Formula & Space group & System & Theory & Remark & Result \\
\hline
B-Ta2O5 & C2/c & interstitial Au, with the pure elements as reservoirs & r2SCAN with HSE06 band edges & a lower state may be missing; not checked against measurements & formation energy with Fermi level in mid gap 2.95 eV; most stable charge with Fermi level in mid gap 1 e \\
B3 AlSb & - & iron-for-aluminum substitution (FeAl), each chemical potential set to the energy per atom of the pure element & HSE06 & a hybrid suits this metal reservoir poorly; not checked against measurements & formation energy with Fermi level in mid gap 0.95 eV; most stable charge with Fermi level in mid gap -1 e; formation energy with Fermi level at valence band top (charge 0) 1.52 eV; formation energy with Fermi level at valence band top (charge -1) 1.83 eV \\
rutile (TiO$_{2}$) & - & fluorine-for-oxygen substitution (FO), each chemical potential set to the energy per atom of the pure element & HSE06 & not checked against measurements & formation energy with Fermi level in mid gap -2.01 eV; most stable charge with Fermi level in mid gap 1 e; formation energy with Fermi level at valence band top (charge +1) -3.72 eV; formation energy with Fermi level at valence band top (charge 0) -0.51 eV \\
anosovite-type Ta$_{3}$N$_{5}$ & - & zirconium-for-tantalum substitution (ZrTa), 4c site, 6 nitrogen neighbours, average distance 2.08 Å, chemical potentials fixed at the pure-element values & r2SCAN with HSE06 band edges & not checked against measurements & formation energy with Fermi level in mid gap -0.42 eV; most stable charge with Fermi level in mid gap -1 e \\
baddeleyite-type HfO$_{2}$ & - & rhenium-for-hafnium substitution (ReHf), each chemical potential set to the energy per atom of the pure element & r2SCAN with HSE06 band edges & not checked against measurements & formation energy with Fermi level in mid gap 7.74 eV; most stable charge with Fermi level in mid gap 1 e \\
monoclinic ZrO2 & P21/c & interstitial F, with the pure elements as reservoirs & r2SCAN with HSE06 band edges & a lower state may be missing; not checked against measurements & formation energy with Fermi level in mid gap -1.52 eV; most stable charge with Fermi level in mid gap -1 e \\
sapphire (Al$_{2}$O$_{3}$) & - & niobium-for-aluminum substitution (NbAl), each chemical potential set to the energy per atom of the pure element & rev-vdW-DF2 with HSE06 band edges & not checked against measurements & formation energy with Fermi level in mid gap 4.30 eV; most stable charge with Fermi level in mid gap 1 e \\
hexagonal GaN & - & platinum-for-gallium substitution (PtGa), each chemical potential set to the energy per atom of the pure element & r2SCAN with HSE06 band edges & not checked against measurements & formation energy with Fermi level in mid gap 5.67 eV; most stable charge with Fermi level in mid gap 0.00 e \\
InAl$_{7}$N$_{8}$ & No. 8 & tantalum-for-aluminum substitution (TaAl), ordered alloy, Wyckoff 4b, NN: 4 N, d$_{avg}$ = 1.90 Å, Δμ$_{i}$ = 0 vs. pure elements & rev-vdW-DF2 with HSE06 band edges & not checked against measurements & formation energy with Fermi level in mid gap 1.82 eV; most stable charge with Fermi level in mid gap 2 e \\
bixbyite In2O3 & Ia-3 & interstitial F, with the pure elements as reservoirs & rev-vdW-DF2 with HSE06 band edges & a lower state may be missing; not checked against measurements & formation energy with Fermi level in mid gap -0.44 eV; most stable charge with Fermi level in mid gap -1 e \\
tetragonal BaTiO$_{3}$ & - & lanthanum-for-barium substitution (LaBa), each chemical potential set to the energy per atom of the pure element & HSE06 & the perfect host is probably unstable at 0 K; a hybrid suits this metal reservoir poorly; not checked against measurements & formation energy with Fermi level in mid gap -2.64 eV; most stable charge with Fermi level in mid gap 1 e; formation energy with Fermi level at valence band top (charge +1) -4.33 eV \\
2H-MoS$_{2}$ & No. 194 & yttrium-for-molybdenum substitution (YMo), each chemical potential set to the energy per atom of the pure element & HSE06 & a hybrid suits this metal reservoir poorly; not checked against measurements & formation energy with Fermi level in mid gap 0.41 eV; most stable charge with Fermi level in mid gap -1 e; formation energy with Fermi level at valence band top (charge -1) 1.14 eV; formation energy with Fermi level at valence band top (charge -2) 2.02 eV \\